Simulation summary

HfCo4Ag (F-43m) / PBEsol+DMFT / maximum dynamically screened moment of a d shell in the paramagnetic state: 0.599 Bohr magnetons / largest equal-time local magnetic moment of any d shell: 1.540 Bohr magnetons
YFe₂BSi (100) (I4mm), 5.6 Å thick / PBEsol+DMFT / maximum dynamically screened moment of a d shell in the paramagnetic state: 2.148 Bohr magnetons / largest equal-time local magnetic moment of any d shell: 2.493 Bohr magnetons
Mn₆Co₅Ni (Immm) / PBEsol+DMFT / maximum dynamically screened moment of a d shell in the paramagnetic state: 3.320 Bohr magnetons / largest equal-time local magnetic moment of any d shell: 3.529 Bohr magnetons
CoCu₂ (P2/m) / PBEsol+DMFT / maximum dynamically screened moment of a d shell in the paramagnetic state: 1.115 Bohr magnetons / largest equal-time local magnetic moment of any d shell: 1.665 Bohr magnetons / quasiparticle mass renormalization: 3.204